Computed values

tetragonal NiRhGe₄ in No. 123; r2SCAN meta-GGA; shear elastic modulus: 31 GPa; Young's modulus of elasticity: 87 GPa